Simulation summary

formula	symmetry	case	method	result
Sr$_3$Ga$_3$N$_5$ (strontium gallium nitride)	P$\bar{1}$	at T = 600 K	DFT-r2SCAN	lattice component of thermal conductivity (κ$_l$) 2.0 W/m·K; phonon thermal conductivity of the isotopically pure crystal 2.0 W/m·K; phonon thermal conductivity for a grain size of 100 nm 1.6 W/m·K; lattice thermal diffusivity 0.78 mm²/s; C$_V$ 2.55 MJ/(m³ K); heat-capacity-weighted relative anharmonic linewidth (% of phonon frequency) 4.5
SrB$_4$O$_7$	Pmn2$_1$	electron transport	HSE06+SOC	Seebeck coefficient (1e+18 cm⁻³ doping, 300 K) -511 uV/K; Seebeck coefficient (1e+19 cm⁻³ doping, 300 K) -315 uV/K; Seebeck coefficient (1e+20 cm⁻³ doping, 300 K) -143 uV/K; Seebeck coefficient (1e+21 cm⁻³ doping, 300 K) -41 uV/K
Ba$_4$SnS$_5$ (barium tin sulfide)	I4	-	DFT-r2SCAN	n$_o$ 2.317; index of refraction for c-polarized light 2.266
Ag5AuF6	C2/m	electrons	HSE06+SOC	Seebeck coefficient (1e+18 cm⁻³ doping, 300 K) -517 uV/K; Seebeck coefficient (1e+19 cm⁻³ doping, 300 K) -320 uV/K; Seebeck coefficient (1e+20 cm⁻³ doping, 300 K) -140 uV/K; Seebeck coefficient (1e+21 cm⁻³ doping, 300 K) -32 uV/K